DFT results

With PET-OMAD-S (machine-learned potential), we obtain for a free-standing 2D crystal of ZrTe2 (zirconium ditelluride) (-1.5% in-plane biaxial strain) a strain energy per atom of 3.208 meV per atom and an average in-plane stress σ_2D (+ tensile, − compressive) of -0.856 N/m.

With DFT (PBEsol), we obtain for In in I41/amd a ρ_calc of 7.162 g/cm^3, a mean distance to the closest neighbouring atom of 3.034 angstrom, a cell length a of 5.868 angstrom, a c lattice constant of 3.093 angstrom and an average distance from the In site to its 6 nearest neighbors of 3.054 angstrom. Experiment gives In (distorted cubic close-packed, I4/mmm) a density of 7.29 g/cm³ (298 K).

Calculations on Cd3SeTe2 in Cm (+1% uniaxial strain along [001]) with DFT (PBEsol) (remark: doubtful: the differences between the cells may be largely numerical noise or rounding) yield a directional harmonic mean hole mass ⟨1/m_h*⟩⁻¹ of 0.121 m_e.

Calculations on YScAl2N4 in P2/m with PET-OMat-S (machine-learned potential) yield a G_Hill of 111.4 GPa and an aggregate Young's modulus Y (VRH) of 282.1 GPa.

With HSE06@PBE, we obtain for Al2PAs in R3m (+2.4% equibiaxial strain in (0001)) a calculated direct gap E_g,dir of 2.443 eV.

Calculations on Heusler LiAg2Sn with DFT (r2SCAN) yield a density of electronic states g(E) within roughly 0.2 eV on either side of the Fermi level of 0.220 states/eV per atom and a mean Fermi velocity ⟨v_F⟩ of 12.60 10⁵ m/s.

Calculations on Sr2ZrTiO6 in I4/m with r²SCAN+rVV10 yield a total energy with respect to the P4/mmm structure of -37.95 meV per atom.

With DFT (PBEsol), we obtain for Pd2GeSi in Pmn21 (+1.5% axial strain in the [001] direction) an average volume per atom of 15.2 Å³ per atom.

Calculations on Cu2Ga2S3Se in Pc with PET-OMat-S+D3(BJ) (machine-learned potential) yield an E_form of -0.59 eV per atom.

Calculations on TiO2 (titanium dioxide) in P6222 with revPBE yield a calculated direct gap E_g,dir of 3.375 eV. As measured, TiO2 (anatase, I41/amd) has a smallest direct gap of 3.5 eV.

Calculations on WMoO6 in P21 (-3% equibiaxial strain in (001)) with rSCAN (remark: doubtful) yield an electron effective mass of 0.37 m_e.

Calculations on MnFePd3Ni3 in P4mm with DFT-LDA (remark: doubtful: it includes the strain energy of another functional's geometry) yield an E_form of -0.01 eV per atom.